Simulation summary

r²SCAN gives Sn3PbSi (space group R3m) a density of states within about 0.2 eV of the Fermi level of 0.104 states/eV per atom.